Calculated properties

r2SCAN run on beta-tungsten monoboride, dilute Ni dopant finished: ΔH_sol(Ni on W site) = 0.17 eV, enthalpy of solution of Ni substituting for W at the solubility limit = 1.07 eV, ΔV per Ni-for-W substitution = -3.1 Å^3, Ni_W–vacancy binding energy = -0.19 eV